We ran HSE06 on a neutral vacancy on the As sublattice (VAs) (site 2 of 5) in Ga2In6P3As5 (space group P1, no. 1) (32-atom host supercell) (remark: doubtful) and found that its theoretical largest eigenvalue gap in the neighborhood of the Fermi level is 0.647 eV, its total magnetization of the cell is 0.000 μB and its largest single-site spin moment (m_max) is 0.000 μB.

We ran HSE06 on a neutral Te vacancy in Be2CdHgTe4 (space group I-4) (40-atom cell) and found that its theoretical largest eigenvalue gap in the neighborhood of the Fermi level is 2.188 eV and its theoretical energy gap between occupied and unoccupied states is 2.188 eV.

We ran CAM-B3LYP on fergusonite lutetium orthotantalate (space group C2/c, no. 15) and found that its theoretical largest eigenvalue gap in the neighborhood of the Fermi level is 8.954 eV and its theoretical energy gap between occupied and unoccupied states is 8.954 eV.

We ran HSE06 on Co substituting for Al (CoAl) in AlGaMg3N4 (space group Cc, no. 9) (1/4 substitution) and found that its theoretical largest eigenvalue gap in the neighborhood of the Fermi level is 2.221 eV, its theoretical energy gap between occupied and unoccupied states is 2.221 eV, its total magnetization of the cell is 4 μB and its largest single-site spin moment (m_max) is 2.772 μB.

We ran HSE06 on ZnMg3O4 (space group C2/m, no. 12) and found that its theoretical largest eigenvalue gap in the neighborhood of the Fermi level is 4.186 eV and its theoretical energy gap between occupied and unoccupied states is 4.186 eV.

When Mg substituting for Na (MgNa) in NaSeAsS (space group Cc, no. 9) (1/8 substitution) is calculated with rMGGAC (remark: doubtful), the theoretical largest eigenvalue gap in the neighborhood of the Fermi level is 0.631 eV.

We ran r2SCAN+rVV10+SOC on a neutral vacancy on the S sublattice (VS) (site 2 of 2) in Zn3SSeTe (space group Pm, no. 6) (24-atom host supercell) and found that its theoretical largest eigenvalue gap in the neighborhood of the Fermi level is 0.908 eV and its theoretical energy gap between occupied and unoccupied states is 0.908 eV.

When a neutral vacancy on the N sublattice (VN) in C3N (space group Cmmm, no. 65) (32-atom host supercell) is calculated with HSE06+D3(BJ), the theoretical largest eigenvalue gap in the neighborhood of the Fermi level is 0.243 eV, the theoretical energy gap between occupied and unoccupied states is 0.243 eV and the total magnetization of the cell is 3 μB.

When δ′-strontium metasilicate is calculated with PBE0, the theoretical largest eigenvalue gap in the neighborhood of the Fermi level is 7.232 eV and the theoretical energy gap between occupied and unoccupied states is 7.232 eV.

When Se substituting for S (SeS) (site 6 of 6) in PtTiHfS6 (space group P3m1, no. 156) (1/24 substitution) is calculated with r2SCAN0, the theoretical largest eigenvalue gap in the neighborhood of the Fermi level is 1.703 eV and the theoretical energy gap between occupied and unoccupied states is 1.703 eV.

When a neutral N vacancy (site 4 of 8) in SnSi5N8 (space group Pm) (28-atom cell) is calculated with DD-r2SCANH, the theoretical largest eigenvalue gap in the neighborhood of the Fermi level is 1.588 eV, the theoretical energy gap between occupied and unoccupied states is 1.478 eV, the total magnetization of the cell is 0.996 μB and the largest single-site spin moment (m_max) is 0.217 μB.

When Nd substituting for La (NdLa) in CoLaH6 (space group R-3m, no. 166) (1/4 substitution) is calculated with r2SCAN (remark: doubtful), the theoretical largest eigenvalue gap in the neighborhood of the Fermi level is 1.552 eV.

When SnBi2CaO6 (space group R3, no. 146) is calculated with r2SCAN50, the theoretical largest eigenvalue gap in the neighborhood of the Fermi level is 7.138 eV and the theoretical energy gap between occupied and unoccupied states is 7.138 eV.

When a neutral vacancy on the In sublattice (VIn) (site 3 of 4) in AlIn2N3 (space group P3m1, no. 156) (36-atom host supercell) is calculated with HSE06, the theoretical largest eigenvalue gap in the neighborhood of the Fermi level is 0.604 eV, the theoretical energy gap between occupied and unoccupied states is 0.604 eV, the total magnetization of the cell is 3 μB and the largest single-site spin moment (m_max) is 0.522 μB.

When undoped HfO2 (monoclinic, P21/c) is measured, the band gap is 5.7 eV. We ran r2SCAN+D3(BJ) on Na substituting for Hf in cotunnite HfO2 (space group Pnma) (1 in 8) and found that its theoretical largest eigenvalue gap in the neighborhood of the Fermi level is 3.503 eV and its theoretical energy gap between occupied and unoccupied states is 0.241 eV.

When Al3Ga3As4Sb2 (space group Pmm2, no. 25) is calculated with HSE12, the theoretical largest eigenvalue gap in the neighborhood of the Fermi level is 1.438 eV and the theoretical energy gap between occupied and unoccupied states is 1.438 eV.

We ran HSE06 on a substitutional Bi impurity (BiGe) in diamond-cubic germanium (1/32 substitution) and found that its theoretical largest eigenvalue gap in the neighborhood of the Fermi level is 0.361 eV and its theoretical energy gap between occupied and unoccupied states is 0.000 eV.

In experiments on YVO4 (I41/amd), the band gap is 3.5 eV. When zircon-type yttrium vanadate is calculated with HSE12s, the theoretical largest eigenvalue gap in the neighborhood of the Fermi level is 4.828 eV and the theoretical energy gap between occupied and unoccupied states is 4.828 eV.

Measurements on undoped Rh2S3 (orthorhombic, Pbcn) find a band gap of 0.8 eV (thermal gap). When P substituting for S (PS) (site 1 of 2) in rhodium sesquisulfide (space group Pbcn, no. 60) (1/24 substitution) is calculated with HSE06, the theoretical largest eigenvalue gap in the neighborhood of the Fermi level is 0.805 eV and the theoretical energy gap between occupied and unoccupied states is 0.000 eV.

We ran GAM on AgCaSeCl (space group R-3m, no. 166) and found that its theoretical largest eigenvalue gap in the neighborhood of the Fermi level is 1.908 eV and its theoretical energy gap between occupied and unoccupied states is 1.908 eV.

In experiments on undoped GaN (hexagonal, P63mc), the band gap is 3.36 eV (300 K). When Pt substituting for Ga (PtGa) in wurtzite gallium(III) nitride (1/18 substitution) is calculated with PBEsol (remark: doubtful), the theoretical largest eigenvalue gap in the neighborhood of the Fermi level is 0.309 eV.

When neutral Ga on the Te site (GaTe) in AlGaMgSe3Te (space group P1, no. 1) (35-atom host supercell) is calculated with r2SCAN, the theoretical largest eigenvalue gap in the neighborhood of the Fermi level is 0.937 eV and the theoretical energy gap between occupied and unoccupied states is 0.937 eV.

In experiments on undoped CdGeP2 (I-42d), the band gap is 1.8 eV. When V substituting for Cd in chalcopyrite CdGeP2 (space group I-42d) (10% V) is calculated with PBEsol, the theoretical largest eigenvalue gap in the neighborhood of the Fermi level is 0.443 eV and the theoretical energy gap between occupied and unoccupied states is 0.000 eV.

When neutral interstitial K (K_i) in KCsSiH6 (space group F-43m, no. 216) (72-atom host supercell) is calculated with r2SCAN+D3(BJ)-ATM (remark: doubtful: the moment doesn't fit the electron count, so bands are partly filled on this k-mesh), the theoretical largest eigenvalue gap in the neighborhood of the Fermi level is 2.574 eV and the theoretical energy gap between occupied and unoccupied states is 0.000 eV.